Calculated properties

Formula	Space group	Method	Result	measured
FeTi2P3O12	R-3c, No. 167	r2SCAN+U	V_zz at the P nucleus 1.05 ×10²¹ V/m²; asymmetry parameter of the electric field gradient at P 0.56	-
tetragonal lead bismuth niobate	-	r²SCAN	Bi 6p orbital occupancy per atom 1.3; normalized first moment of the occupied Bi 6p projected density of states about the VBM -4.23 eV; Nb 4d orbital occupancy per atom 2.5; normalized first moment of the occupied Nb 4d projected density of states about the VBM -4.33 eV; O 2p orbital occupancy per atom 4.9; normalized first moment of the occupied O 2p projected density of states about the VBM -2.93 eV	-
CoTl5Cl8	I-4m2, No. 119	HSE	largest magnitude of the magnetisation integrated over one Co-centred atomic sphere 2.91 Bohr magnetons; largest magnitude of the magnetisation integrated over one Cl-centred atomic sphere 0.15 Bohr magnetons	-
C12H40As2Mn3N8S8	P-1, No. 2	r2SCAN+rVV10	bulk-to-shear modulus ratio 2.58; v_l 3.37 km s⁻¹; S-wave velocity V_S 1.71 km s⁻¹; average sound velocity 1.91 km s⁻¹; Debye temperature θ_D 261 K; minimal lattice thermal conductivity (k_min) 0.79 W m⁻¹ K⁻¹	-
Sr4AlSb4	P42/nmc	r2SCAN+rVV10	G 17.3 GPa; Young's modulus of elasticity 45.0 GPa; Poisson's ratio σ 0.30; theoretical density 4.59 g/cm3; K 37.9 GPa; universal anisotropy factor A_U 0.93	-
LiCeP4O12	C2/c	r2SCAN+U	avg. Bader charge (Li) 0.91 e; avg. Bader charge (Ce) 2.37 e; avg. Bader charge (P) 3.88 e; avg. Bader charge (O) -1.57 e	-
AlGaNi4Ti2	P4/mmm, No. 123	r²SCAN	spectral position of the reflectivity minimum 470 nm; reflectance at the dip minimum 43 %	-
vanadium tetrafluoride	P2_1/c, No. 14	r2SCAN+U+rVV10	distance to the convex hull 0.0 meV/atom; theoretical density 3.49 g/cm3	density 3.15 g/cm³ (293 K, pyknometry)
VFr2Br6	I4/mmm, No. 139	HSE	largest magnitude of the magnetisation integrated over one V-centred atomic sphere 1.04 Bohr magnetons	-
In3GaBi	P21/m	r2SCAN+rVV10	V_zz at the Ga nucleus 4.43 ×10²¹ V/m²; asymmetry parameter of the electric field gradient at Ga 0.42; absolute value of the nuclear quadrupole coupling constant of gallium 18.3 MHz; highest Ga NQR frequency 9.42 MHz; V_zz at the Bi nucleus -14.8 ×10²¹ V/m²; asymmetry parameter of the electric field gradient at Bi 0.95	-
TiS2Cl2	C2/m, No. 12	r2SCAN+rVV10 shifted to the HSE06 gap	long-wavelength limit of the optical refractive index n_∞ 2.43; optical permittivity ε_opt 5.89; refractive index n (λ = 589 nm) 2.66; long-wavelength refractive-index anisotropy 0.157; Δn(589 nm) 0.285; photon energy at which the direct absorption coefficient reaches 1 μm⁻¹ 2.04 eV	-
AlNiPd2	I4/mmm, No. 139	r²SCAN	ω_p 3.88 eV; square root of the mean-square Fermi velocity 3.28 ×10⁵ m/s; ρλ 13.3 ×10⁻¹⁶ Ω m²; plasma frequency along the direction where it is lowest 3.57 eV; largest principal value of ω_p 4.43 eV; ρλ product along the best axis 11.1 ×10⁻¹⁶ Ω m²	-